Relaxed structures from a DFT study of these cases:
- C on O's site with added H near the interface of amorphous Al2O3 on β-Ga2O3(-201)
- C on O's site near the interface of amorphous Al2O3 on β-Ga2O3(-201)

They can include metastable forms and reference structures, such as a clean host or a free molecule. Learned potentials proposed many of the starting structures, and made any amorphous part.

A periodic cell (Al48CGa60O161, charge +2), relaxed in r2SCAN:
270
Lattice="10.5862 0 0 0.3246 10.5813 0 0 0 25.3893" pbc="T T T"
Al 0.467 9.935 0.019
Ga 5.977 8.675 0.121
Ga 3.688 6.653 0.197
Ga 9.889 2.257 0.336
Ga 7.836 0.136 0.413
Ga 1.697 4.234 0.429
O 3.383 4.854 0.829
O 5.452 6.939 0.794
O 0.991 2.677 1.098
O 0.401 5.514 1.073
O 7.602 9.077 1.055
O 4.767 9.941 1.107
O 9.599 0.467 1.185
O 3.887 1.905 1.237
O 6.219 4.009 1.157
O 8.393 6.128 1.161
O 6.66 1.417 1.281
O 2.623 7.679 1.277
O 10.495 8.486 1.31
O 1.861 10.425 1.311
O 8.84 3.369 1.438
Ga 6.466 5.875 2.006
Ga 4.347 3.756 2.074
Ga 3.222 9.263 2.147
Ga 2.095 1.594 2.216
Ga 1.051 7.169 2.216
Ga 8.702 8.013 2.171
Ga 5.078 0.778 2.397
Ga 7.28 2.889 2.466
Ga 9.397 4.942 2.462
Ga 10.858 10.1 2.616
O 4.957 5.293 3.14
O 2.787 3.195 3.181
O 7.138 7.341 3.167
O 3.337 0.383 3.308
O 5.515 2.514 3.333
O 9.904 6.709 3.254
O 7.678 4.628 3.356
O 2.077 6.031 3.434
O 4.285 8.184 3.43
O 1.513 8.819 3.388
O 0.654 1.063 3.487
O 9.276 9.433 3.464
O 6.438 10.25 3.529
O 8.321 1.775 3.633
O 10.532 3.947 3.585
Ga 3.793 6.485 3.939
Ga 5.993 8.517 3.99
Ga 7.793 0.089 4.108
Ga 10.032 2.264 4.083
Ga 1.68 4.353 4.058
Ga 3.224 0.524 5.15
Ga 9.768 6.881 5.107
Ga 5.37 2.656 5.165
Ga 7.557 4.785 5.182
Ga 1.427 8.934 5.212
O 9.253 5.222 5.748
O 4.913 0.985 5.789
O 7.053 3.103 5.781
O 0.852 7.283 5.75
O 3.082 9.45 5.783
O 4.234 3.844 5.948
O 1.507 4.49 5.934
O 3.668 6.608 5.869
O 8.613 8.05 5.942
O 5.864 8.693 5.895
O 10.849 10.157 5.943
O 7.651 0.254 5.966
O 2.101 1.708 5.998
O 9.913 2.407 5.955
O 6.418 5.958 5.965
Ga 8.185 2.032 6.838
Ga 10.32 4.157 6.935
Ga 4.857 5.38 6.939
Ga 1.914 6.243 6.945
Ga 4.101 8.339 6.936
Ga 9.292 9.559 6.906
Ga 6.263 10.401 6.916
Ga 0.534 1.121 6.961
Ga 2.705 3.257 6.976
Ga 7.069 7.477 6.959
O 9.315 0.715 7.845
O 0.937 2.919 7.984
O 8.76 3.53 8.038
O 3.117 5.033 7.99
O 0.375 5.645 8.024
O 5.271 7.113 7.981
O 2.533 7.797 7.974
O 7.419 9.217 8
O 4.733 9.889 8.003
O 6.743 1.392 8.206
O 3.785 2.185 8.224
O 5.915 4.298 8.213
O 8.106 6.435 8.231
O 10.288 8.521 8.202
O 1.509 0.137 8.308
Ga 3.251 0.511 8.763
Ga 5.451 2.634 8.806
Ga 7.599 4.77 8.783
Ga 9.807 6.851 8.809
Ga 1.381 8.992 8.766
Ga 8.287 0.811 9.363
Ga 0.755 3.358 9.759
Ga 2.975 5.201 9.85
Ga 5.093 7.228 9.83
Ga 7.188 9.245 9.874
O 10.262 1.86 10.29
O 8.876 9.81 10.283
O 2.478 3.502 10.358
O 4.664 5.563 10.438
C 9.039 2.205 10.466
O 6.775 7.602 10.452
O 5.831 0.02 10.648
O 3.077 0.654 10.645
O 10.274 4.54 10.607
O 1.847 6.421 10.643
O 3.98 8.463 10.617
O 1.246 9.172 10.639
O 5.371 2.742 10.674
O 7.465 4.897 10.666
O 9.657 7.107 10.666
Ga 3.45 2.449 11.645
Ga 10.015 8.85 11.558
Ga 4.619 9.965 11.641
Ga 1.416 0.2 11.736
Ga 8.758 3.819 11.677
Ga 5.714 4.546 11.708
Ga 0.299 5.928 11.747
Ga 7.885 6.674 11.737
Ga 2.453 7.889 11.693
Ga 6.265 1.542 11.897
O 1.858 1.862 12.521
O 10.647 10.408 12.498
O 4.118 3.953 12.633
O 8.519 8.255 12.629
O 6.93 3.257 12.717
O 6.336 6.062 12.73
O 2.885 9.603 12.723
O 7.549 0.501 12.754
O 4.618 1.181 12.778
O 1.331 4.733 12.837
O 9.111 5.483 12.784
O 0.696 7.607 12.792
O 5.697 8.933 12.83
O 9.705 2.69 12.921
O 3.491 6.862 12.943
Ga 9.224 0.991 13.37
Ga 0.824 3.085 13.433
Ga 7.375 9.406 13.432
Ga 2.998 5.173 13.477
Ga 5.183 7.29 13.488
Al 2.794 9.722 14.513
Al 4.637 1.209 14.611
Al 6.881 3.397 14.552
Al 9.121 5.533 14.626
Al 0.558 7.664 14.63
O 6.29 1.759 14.958
O 4.452 10.137 14.954
O 1.291 0.286 15.108
O 8.53 3.912 15.068
O 10.767 5.988 15.104
O 9.071 0.997 15.184
O 0.747 2.968 15.245
O 5.654 4.542 15.199
O 2.157 8.236 15.204
O 2.883 5.067 15.275
O 7.991 6.717 15.311
O 5.327 7.39 15.325
O 7.256 9.533 15.254
O 3.497 2.328 15.37
O 9.969 8.779 15.397
Al 6.422 6.083 15.933
Al 1.826 1.735 16.038
Al 7.283 0.703 16.139
Al 4.048 3.914 16.122
Al 9.621 2.773 16.232
Al 5.548 9.066 16.192
Al 10.47 10.372 16.196
Al 8.448 8.308 16.446
Al 1.345 5.16 16.461
O 5.609 0.172 17.036
O 7.941 2.301 17.022
Al 2.324 8.314 17.035
O 0.097 1.401 17.115
O 10.451 4.197 17.196
O 8.707 10.231 17.244
O 1.469 6.783 17.349
O 6.74 8.114 17.345
O 3.938 9.065 17.273
O 2.634 4.177 17.435
O 6.924 5.258 17.394
O 1.024 9.494 17.443
O 2.586 1.047 17.555
O 5.082 3.523 17.663
O 9.292 7.193 17.703
Al 4.074 0.156 17.937
Al 6.96 3.409 18.1
Al 1.054 0.451 18.304
Al 8.205 5.934 18.375
Al 3.799 4.114 18.735
Al 0.301 7.399 18.706
Al 7.785 0.52 18.858
Al 10.202 4.093 18.936
O 8.447 4.241 18.99
Al 6.618 8.261 19.131
O 6.621 1.902 19.157
O 10.682 5.737 19.565
O 2.106 7.911 19.588
O 4.368 0.439 19.675
O 4.167 5.561 19.66
O 7.475 6.796 19.728
O 4.917 8.336 19.718
O 7.54 9.62 19.724
O 9.152 0.679 19.894
O 0.464 2.856 19.851
O 10.297 8.577 19.924
O 1.169 0.164 19.964
O 3.483 2.927 20
Al 3.6 7.173 20.121
Al 5.213 2.059 20.283
Al 1.937 3.055 20.821
Al 1.231 9.095 20.849
Al 4.41 9.707 20.805
Al 10.531 1.263 20.917
Al 9.059 9.586 20.883
O 5.812 3.712 20.959
Al 5.027 5.292 21.338
Al 0.322 5.808 21.315
Al 7.984 6.481 21.403
O 1.66 4.645 21.668
O 9.24 5.225 21.847
O 4.082 6.852 21.805
O 2.91 9.409 21.767
O 8.647 8.017 21.928
O 10.6 10.225 21.929
O 5.402 1.466 21.978
O 1.568 1.811 21.956
O 0.915 7.315 21.991
O 6.404 6.228 22.081
O 5.537 9.308 22.096
O 9.496 2.198 22.242
O 8.144 10.535 22.326
Al 6.16 0.058 22.751
Al 5.608 3.128 22.758
O 4.29 4.397 22.762
Al 5.483 7.629 22.829
Al 8.892 3.724 22.9
Al 9.26 0.637 23.217
Al 2.65 4.747 23.165
O 7.193 3.695 23.488
Al 3.105 9.395 23.556
Al 1.741 1.707 23.677
Al 0.984 7.362 23.727
Al 8.627 8.283 23.675
O 6.92 7.953 23.999
O 3.057 0.517 24.1
O 2.065 3.393 24.151
O 2.19 6.115 24.218
O 9.871 7.033 24.237
O 4.268 8.14 24.196
O 1.528 8.942 24.263
O 0.239 1.02 24.365
O 5.27 2.412 24.409
O 9.752 4.126 24.423
O 9.409 9.721 24.414
O 6.205 10.491 24.512
O 8.259 1.669 24.688
Al 4.488 0.966 25.133
Al 6.821 2.875 25.131
Al 9.587 5.651 25.288

A periodic cell (Al48CGa60O161, charge +3, net moment 1 μB), relaxed in r2SCAN:
270
Lattice="10.5862 0 0 0.3246 10.5813 0 0 0 25.3893" pbc="T T T"
Al 0.474 9.926 0.016
Ga 5.985 8.664 0.117
Ga 3.697 6.64 0.187
Ga 9.901 2.247 0.332
Ga 7.847 0.122 0.413
Ga 1.709 4.221 0.424
O 3.392 4.843 0.833
O 5.46 6.926 0.795
O 1.003 2.667 1.105
O 0.41 5.501 1.078
O 7.607 9.066 1.063
O 4.779 9.923 1.11
O 9.61 0.452 1.191
O 3.898 1.889 1.235
O 6.237 3.993 1.153
O 8.405 6.113 1.163
O 6.669 1.397 1.286
O 2.636 7.659 1.282
O 10.503 8.47 1.315
O 1.873 10.404 1.315
O 8.868 3.345 1.462
Ga 6.479 5.859 1.993
Ga 4.36 3.738 2.067
Ga 3.239 9.244 2.138
Ga 2.11 1.573 2.207
Ga 1.063 7.151 2.208
Ga 8.712 7.998 2.164
Ga 5.096 0.758 2.387
Ga 7.29 2.871 2.458
Ga 9.413 4.927 2.458
Ga 10.871 10.074 2.616
O 4.976 5.273 3.14
O 2.804 3.173 3.185
O 7.156 7.318 3.17
O 3.354 0.361 3.303
O 5.527 2.497 3.331
O 9.918 6.693 3.257
O 7.694 4.609 3.358
O 2.086 6.025 3.448
O 4.295 8.171 3.436
O 1.518 8.789 3.398
O 0.671 1.038 3.486
O 9.288 9.412 3.476
O 6.444 10.237 3.546
O 8.319 1.759 3.642
O 10.541 3.943 3.604
Ga 3.811 6.467 3.924
Ga 10.04 2.244 4.036
Ga 1.698 4.338 4.04
Ga 6.008 8.495 3.975
Ga 7.804 0.07 4.107
Ga 3.244 0.492 5.136
Ga 9.775 6.874 5.097
Ga 5.385 2.637 5.156
Ga 7.567 4.771 5.173
Ga 1.444 8.89 5.217
O 4.926 0.97 5.802
O 7.061 3.096 5.795
O 9.261 5.222 5.766
O 0.845 7.251 5.809
O 3.093 9.426 5.792
O 9.926 2.374 5.921
O 4.251 3.826 5.949
O 1.521 4.488 5.932
O 3.686 6.59 5.868
O 5.881 8.665 5.891
O 10.865 10.116 5.946
O 7.659 0.246 5.979
O 2.127 1.684 5.982
O 6.438 5.941 5.974
O 8.623 8.032 5.953
Ga 8.21 2.018 6.811
Ga 10.34 4.104 6.846
Ga 0.568 1.085 6.933
Ga 4.881 5.361 6.937
Ga 1.962 6.206 6.937
Ga 4.115 8.315 6.934
Ga 9.313 9.528 6.909
Ga 6.267 10.345 6.874
Ga 2.735 3.223 6.963
Ga 7.087 7.452 6.971
O 9.36 0.7 7.833
O 0.955 2.885 7.926
O 8.811 3.505 8.033
O 3.145 5.023 7.989
O 5.296 7.11 7.981
O 2.551 7.757 7.991
O 7.439 9.226 8.008
O 4.755 9.872 8.006
O 3.806 2.171 8.231
O 5.935 4.29 8.218
O 0.415 5.498 8.172
O 8.135 6.406 8.241
O 10.301 8.478 8.22
O 1.532 0.1 8.288
O 6.818 1.437 8.285
Ga 3.263 0.496 8.761
Ga 5.459 2.638 8.826
Ga 7.63 4.733 8.775
Ga 9.826 6.814 8.838
Ga 1.4 8.964 8.77
Ga 8.309 0.801 9.309
Ga 0.729 3.715 9.537
Ga 5.102 7.268 9.825
Ga 3.007 5.254 9.853
Ga 7.168 9.284 9.881
O 10.425 1.908 10.291
O 2.403 3.584 10.317
O 8.856 9.872 10.308
C 9.254 2.145 10.427
O 4.686 5.601 10.431
O 6.793 7.622 10.436
O 5.804 0.048 10.648
O 3.061 0.68 10.639
O 1.823 6.438 10.643
O 3.971 8.487 10.612
O 1.236 9.186 10.639
O 5.338 2.763 10.689
O 10.181 4.536 10.674
O 7.46 4.832 10.665
O 9.642 7.126 10.686
Ga 3.389 2.493 11.594
Ga 10.02 8.87 11.576
Ga 1.415 0.222 11.731
Ga 5.691 4.564 11.707
Ga 2.444 7.909 11.698
Ga 4.598 9.992 11.658
Ga 8.696 3.912 11.81
Ga 0.28 5.96 11.777
Ga 7.866 6.736 11.76
Ga 6.214 1.559 11.925
O 1.837 1.888 12.508
O 10.632 10.448 12.475
O 4.079 3.978 12.601
O 8.508 8.304 12.633
O 7.517 0.521 12.746
O 6.93 3.281 12.73
O 6.322 6.085 12.711
O 2.869 9.617 12.724
O 4.578 1.195 12.782
O 9.662 2.682 12.847
O 1.296 4.755 12.843
O 9.081 5.541 12.821
O 0.678 7.636 12.804
O 5.685 8.938 12.819
O 3.475 6.87 12.936
Ga 9.189 0.988 13.375
Ga 0.788 3.097 13.406
Ga 7.345 9.432 13.449
Ga 2.97 5.186 13.482
Ga 5.162 7.302 13.496
Al 2.775 9.734 14.521
Al 4.604 1.226 14.615
Al 6.865 3.413 14.59
Al 9.104 5.571 14.67
Al 0.545 7.689 14.653
O 6.26 1.773 14.945
O 4.434 10.148 14.948
O 8.529 3.932 15.042
O 1.267 0.298 15.098
O 10.755 6.013 15.113
O 9.049 1.011 15.178
O 0.698 2.959 15.209
O 5.635 4.569 15.202
O 2.145 8.251 15.216
O 2.859 5.079 15.275
O 7.963 6.746 15.324
O 5.301 7.409 15.327
O 7.232 9.554 15.263
O 3.466 2.349 15.366
O 9.944 8.799 15.402
Al 1.796 1.748 16.029
Al 6.397 6.115 15.957
Al 4.027 3.927 16.129
Al 7.246 0.727 16.152
Al 9.604 2.791 16.223
Al 5.522 9.087 16.201
Al 10.448 10.39 16.202
Al 1.337 5.189 16.475
Al 8.426 8.329 16.46
O 5.58 0.197 17.029
O 7.908 2.343 16.978
O 0.074 1.423 17.108
Al 2.307 8.338 17.058
O 10.447 4.208 17.185
O 6.716 8.125 17.348
O 3.921 9.088 17.278
O 8.681 10.257 17.25
O 2.625 4.201 17.44
O 6.915 5.269 17.398
O 1.449 6.804 17.351
O 1.004 9.521 17.442
O 2.562 1.07 17.549
O 5.07 3.53 17.659
O 9.275 7.204 17.706
Al 4.05 0.18 17.94
Al 6.947 3.417 18.1
Al 1.032 0.477 18.309
Al 8.2 5.935 18.383
Al 3.792 4.122 18.739
Al 0.286 7.4 18.713
Al 7.774 0.509 18.881
Al 10.199 4.091 18.93
O 8.444 4.238 18.981
O 6.621 1.9 19.145
Al 6.606 8.256 19.141
O 10.672 5.736 19.562
O 2.103 7.918 19.577
O 4.362 0.445 19.675
O 4.163 5.567 19.662
O 7.467 6.793 19.733
O 4.907 8.338 19.721
O 7.533 9.611 19.735
O 0.463 2.85 19.84
O 9.15 0.674 19.898
O 10.293 8.577 19.927
O 1.167 0.166 19.963
O 3.48 2.927 19.995
Al 3.591 7.176 20.127
Al 5.212 2.059 20.279
Al 1.934 3.049 20.815
Al 1.231 9.098 20.846
Al 4.407 9.71 20.805
Al 10.53 1.258 20.922
O 5.812 3.711 20.949
Al 9.059 9.576 20.893
Al 5.024 5.29 21.335
Al 0.32 5.802 21.313
Al 7.981 6.473 21.407
O 1.657 4.638 21.664
O 9.24 5.217 21.848
O 4.078 6.849 21.809
O 2.908 9.405 21.765
O 8.651 8.007 21.93
O 10.602 10.219 21.932
O 5.409 1.462 21.972
O 1.567 1.807 21.952
O 0.919 7.307 21.987
O 6.401 6.222 22.084
O 5.532 9.306 22.099
O 9.499 2.19 22.245
O 8.148 10.525 22.331
Al 5.61 3.125 22.749
Al 6.162 0.053 22.75
O 4.291 4.389 22.757
Al 5.483 7.624 22.828
Al 8.896 3.716 22.899
Al 9.263 0.629 23.218
Al 2.65 4.738 23.158
O 7.196 3.686 23.481
Al 3.11 9.386 23.553
Al 1.746 1.698 23.671
Al 0.991 7.353 23.722
Al 8.632 8.274 23.676
O 6.925 7.946 23.999
O 3.06 0.508 24.098
O 2.069 3.384 24.148
O 2.193 6.102 24.22
O 9.879 7.026 24.238
O 4.272 8.13 24.2
O 1.534 8.931 24.265
O 0.246 1.012 24.368
O 5.272 2.407 24.404
O 9.753 4.112 24.429
O 9.413 9.713 24.418
O 6.21 10.485 24.512
O 8.266 1.663 24.694
Al 4.493 0.96 25.123
Al 6.826 2.865 25.116
Al 9.598 5.643 25.285

A periodic cell (Al48CGa60O161, charge +4), relaxed in r2SCAN:
270
Lattice="10.5862 0 0 0.3246 10.5813 0 0 0 25.3893" pbc="T T T"
Al 0.484 9.935 0.018
Ga 5.99 8.668 0.121
Ga 3.702 6.654 0.175
Ga 9.925 2.26 0.331
Ga 7.866 0.124 0.415
Ga 1.711 4.241 0.407
O 3.399 4.852 0.828
O 5.463 6.929 0.808
O 1.029 2.686 1.119
O 6.268 3.994 1.138
O 0.413 5.512 1.082
O 7.607 9.077 1.084
O 4.784 9.91 1.134
O 9.624 0.466 1.203
O 3.91 1.894 1.23
O 8.406 6.105 1.178
O 6.692 1.377 1.31
O 2.642 7.659 1.285
O 10.51 8.48 1.323
O 1.89 10.422 1.324
O 8.913 3.347 1.491
Ga 4.368 3.745 2.028
Ga 6.493 5.86 1.986
Ga 3.234 9.244 2.143
Ga 2.131 1.589 2.216
Ga 1.067 7.151 2.203
Ga 8.727 8.004 2.165
Ga 5.116 0.729 2.358
Ga 7.333 2.869 2.428
Ga 9.424 4.939 2.479
Ga 10.888 10.091 2.616
O 2.853 3.18 3.231
O 4.989 5.255 3.151
O 7.171 7.315 3.17
O 3.389 0.395 3.331
O 5.549 2.504 3.263
O 9.922 6.703 3.265
O 7.702 4.583 3.393
O 2.094 6.026 3.443
O 4.303 8.177 3.438
O 1.543 8.81 3.387
O 0.689 1.054 3.5
O 9.305 9.424 3.483
O 10.562 3.959 3.614
O 6.444 10.265 3.609
O 8.317 1.796 3.705
Ga 3.817 6.472 3.899
Ga 6.022 8.495 3.946
Ga 7.833 0.082 4.109
Ga 10.062 2.266 4.051
Ga 1.71 4.344 4.051
Ga 5.417 2.639 5.021
Ga 9.787 6.873 5.111
Ga 3.257 0.54 5.158
Ga 7.578 4.762 5.209
Ga 1.454 8.925 5.202
O 9.267 5.216 5.778
O 0.869 7.282 5.762
O 3.116 9.458 5.775
O 4.957 1.054 5.895
O 9.974 2.409 5.94
O 7.007 3.082 5.918
O 1.558 4.487 5.949
O 3.688 6.577 5.859
O 5.89 8.645 5.873
O 10.87 10.137 5.946
O 7.684 0.274 6.003
O 2.146 1.723 6.014
O 6.444 5.962 5.963
O 8.643 8.044 5.976
O 4.418 3.696 6.194
Ga 8.334 2.001 6.805
Ga 6.292 10.259 6.794
Ga 0.601 1.08 6.944
Ga 1.92 6.237 6.95
Ga 9.324 9.549 6.942
Ga 10.323 4.168 6.985
Ga 4.873 5.512 6.969
Ga 7.118 7.448 6.979
Ga 4.099 8.363 6.951
Ga 2.606 3.271 7.06
Ga 5.338 2.838 7.744
O 9.414 0.724 7.869
O 0.902 2.901 8.017
O 8.759 3.523 8.041
O 3.127 5.023 8.01
O 0.384 5.655 8.034
O 5.296 7.171 7.988
O 2.565 7.773 7.966
O 7.472 9.271 8.01
O 4.795 9.924 7.98
O 6.787 1.638 8.245
O 10.313 8.536 8.24
O 1.612 0.08 8.26
O 3.745 2.247 8.326
O 5.914 4.453 8.275
O 8.119 6.425 8.27
Ga 3.322 0.525 8.801
Ga 7.629 4.759 8.849
Ga 9.823 6.862 8.811
Ga 1.435 8.967 8.775
C 7.293 1.726 9.46
Ga 9.148 0.785 9.693
Ga 5.121 7.243 9.848
Ga 0.661 3.057 9.865
Ga 2.959 5.119 9.876
Ga 7.271 9.363 9.889
O 6.621 2.383 10.293
O 0.131 1.37 10.406
O 2.398 3.442 10.41
O 4.669 5.555 10.443
O 6.808 7.68 10.43
O 8.991 9.769 10.414
O 3.944 8.434 10.59
O 1.229 9.102 10.632
O 3.083 0.682 10.664
O 10.112 4.267 10.667
O 7.44 4.901 10.742
O 1.814 6.338 10.652
O 9.648 7.003 10.68
O 6.117 10.57 10.715
Ga 1.258 0.247 11.604
Ga 4.553 9.927 11.639
Ga 0.267 5.815 11.696
Ga 7.864 6.726 11.725
Ga 2.414 7.867 11.688
Ga 10.059 8.734 11.675
Ga 3.262 2.395 11.753
Ga 5.684 4.716 11.831
Ga 8.643 3.915 11.907
Ga 6.313 1.458 12.014
O 4.095 3.937 12.522
O 10.672 10.263 12.64
O 4.606 1.284 12.743
O 1.79 1.78 12.661
O 9.593 2.554 12.742
O 6.851 3.293 12.735
O 8.508 8.21 12.684
O 2.838 9.611 12.665
O 7.558 0.407 12.795
O 1.27 4.652 12.814
O 9.091 5.508 12.832
O 6.324 6.162 12.782
O 0.675 7.538 12.79
O 3.465 6.809 12.912
O 5.649 8.934 12.851
Ga 9.229 0.872 13.41
Ga 0.679 3.032 13.417
Ga 2.926 5.139 13.459
Ga 7.337 9.333 13.485
Ga 5.092 7.332 13.556
Al 2.721 9.765 14.455
Al 4.587 1.227 14.625
Al 6.856 3.397 14.641
Al 0.53 7.681 14.643
Al 9.096 5.575 14.681
O 6.255 1.746 14.914
O 4.387 10.16 14.91
O 8.534 3.921 15.003
O 1.227 0.291 15.132
O 10.75 6.005 15.115
O 9.034 1.002 15.2
O 0.646 2.939 15.213
O 5.622 4.565 15.208
O 2.84 5.053 15.247
O 2.131 8.266 15.177
O 7.946 6.738 15.339
O 7.211 9.525 15.287
O 3.446 2.353 15.361
O 5.262 7.404 15.372
O 9.928 8.791 15.411
Al 1.769 1.746 16.038
Al 6.381 6.117 15.981
Al 4.008 3.927 16.136
Al 7.23 0.721 16.158
Al 9.586 2.784 16.233
Al 5.498 9.089 16.22
Al 10.445 10.385 16.212
Al 1.321 5.2 16.479
Al 8.411 8.324 16.481
O 7.862 2.376 16.933
O 5.543 0.212 17.002
Al 2.295 8.355 17.015
O 0.046 1.424 17.133
O 10.437 4.211 17.184
O 1.45 6.821 17.337
O 3.902 9.102 17.274
O 8.653 10.265 17.269
O 2.622 4.224 17.435
O 6.908 5.265 17.411
O 6.699 8.124 17.367
O 0.991 9.517 17.453
O 2.54 1.084 17.557
O 5.057 3.526 17.658
O 9.27 7.204 17.715
Al 4.027 0.192 17.94
Al 6.935 3.42 18.106
Al 1.015 0.477 18.321
Al 8.201 5.93 18.394
Al 3.786 4.129 18.742
Al 0.293 7.41 18.716
Al 7.765 0.491 18.905
Al 10.197 4.088 18.932
O 8.441 4.228 18.982
O 6.619 1.89 19.136
Al 6.594 8.247 19.158
O 10.669 5.736 19.557
O 2.082 7.901 19.6
O 4.355 0.445 19.673
O 4.162 5.571 19.664
O 7.463 6.785 19.743
O 4.894 8.337 19.727
O 0.459 2.845 19.84
O 7.52 9.601 19.759
O 9.143 0.666 19.916
O 10.284 8.575 19.937
O 1.161 0.157 19.972
O 3.476 2.928 19.991
Al 3.58 7.175 20.136
Al 5.206 2.057 20.271
Al 1.931 3.05 20.812
Al 4.4 9.712 20.807
Al 10.531 1.253 20.928
O 5.811 3.712 20.935
Al 1.225 9.089 20.857
Al 9.056 9.569 20.905
Al 5.027 5.293 21.331
Al 0.323 5.809 21.307
Al 7.982 6.47 21.416
O 1.658 4.642 21.658
O 4.074 6.846 21.818
O 2.903 9.404 21.77
O 9.247 5.22 21.852
O 8.649 8.005 21.941
O 10.601 10.216 21.948
O 5.411 1.462 21.967
O 1.567 1.807 21.95
O 0.914 7.31 21.999
O 6.401 6.222 22.092
O 5.522 9.307 22.107
O 9.504 2.189 22.252
O 8.146 10.519 22.351
Al 5.615 3.128 22.73
Al 6.156 0.052 22.752
O 4.295 4.387 22.75
Al 5.481 7.623 22.83
Al 8.909 3.721 22.894
Al 2.655 4.746 23.146
Al 9.265 0.631 23.221
O 7.205 3.691 23.46
Al 3.111 9.386 23.553
Al 1.748 1.704 23.666
Al 0.987 7.354 23.731
Al 8.632 8.282 23.681
O 6.925 7.952 24.007
O 3.059 0.512 24.098
O 2.072 3.391 24.142
O 2.19 6.099 24.227
O 4.271 8.128 24.209
O 9.875 7.032 24.253
O 1.537 8.932 24.276
O 0.252 1.021 24.378
O 5.281 2.42 24.397
O 9.752 4.109 24.441
O 9.414 9.721 24.435
O 6.198 10.491 24.519
O 8.271 1.678 24.709
Al 4.49 0.981 25.102
Al 6.84 2.882 25.083
Al 9.598 5.644 25.293
